formula	symmetry	functional	remark	E$_f$ [eV atom⁻¹]	observed
ZnCaAs	#12	GGA-PBEsol	-	-0.76	-
Ir$_2$RuSi$_2$	#164	GGA-PBEsol	-	-0.57	-
CdPbSe$_2$	#122	r²SCAN	-	-0.57	-
In$_2$ZnCa$_2$	#12	r²SCAN	-	-0.48	-
BaPb5ZrO8	Immm	HSE	-	-1.64	-
InAuNi$_2$	#123	r²SCAN	-	-0.11	-
MoMg$_3$O$_6$	#146	RPA@r²SCAN	-	-2.60	-
C$_{11}$H$_{20}$P$_2$O$_3$	#1	r²SCAN+D3(BJ)	doubtful: the cell isn't fully relaxed	-0.28	-
Al$_2$Si$_2$O$_7$	#227	GGA-PBEsol	-	-2.75	Al2Si2O7 (phase not stated): formation enthalpy -767.5 kcal/mol (298 K)
Hg$_2$Zn$_2$Se$_3$S	#6	GGA-PBEsol	-	-0.43	-
GeSc2Te4	R-3m	SevenNet-l3i5 (machine-learned potential)	doubtful: it includes the strain energy of another functional's geometry	-0.32	-
BeHg2ZnTe4	R3m	r²SCAN	-	-0.29	-
AlGa$_5$N$_2$Sb$_4$	#156	GGA-PBEsol	-	0.16	-
Cd$_3$HgSe$_2$Te$_2$	#160	PBEsol+D3	doubtful: it includes the strain energy of another functional's geometry	-0.30	-
Sr2ZrHfO6	P21/c	r²SCAN	-	-3.70	-
CrVTa$_3$N$_5$	#160	HSE	-	-0.98	-
Al$_5$Ni$_2$RuTi$_2$	#123	r²SCAN	-	-0.60	-
C$_{30}$H$_{12}$O$_4$	#2	rVV10	-	-0.23	-
NbHfSe$_2$Te$_2$	#156	HSE	doubtful: it includes the strain energy of another functional's geometry	-0.95	-
SnPd$_6$Hf	#123	PET-OMat-S (machine-learned potential)	-	-0.71	-
GaW$_2$C	#166	GGA-PBEsol	-	0.10	-
NbYSrBaO$_6$	#82	HSE	-	-3.26	-
YHI$_2$	#194	rev-vdW-DF2	-	-1.48	-
Ta$_2$MgS$_4$	#44	r²SCAN	-	-1.33	-
ZnHg$_2$MgTe$_4$	#160	optPBE-vdW	doubtful: it includes the strain energy of another functional's geometry	-0.21	-
Ni$_4$HfScSi$_2$	#38	r²SCAN+rVV10	-	-0.75	-
MgLa4Ag2Zn	R-3m	PET-OMat-S (machine-learned potential)	-	-0.23	-
Mg$_3$Ni$_2$Mn	#123	DFT-LDA	not the ground state; doubtful: it includes the strain energy of another functional's geometry	0.15	-
Ag$_2$Sr	#191	PBEsol+D3(BJ)	-	-0.20	-
In$_6$N$_2$P$_3$As	#8	PET-OMat-S (machine-learned potential)	-	-0.04	-
Ca$_2$SiTe$_4$	#11	TM	doubtful: it includes the strain energy of another functional's geometry	-0.91	-
Ca2CuGe2	C2/m	optPBE-vdW	doubtful: it includes the strain energy of another functional's geometry	-0.59	-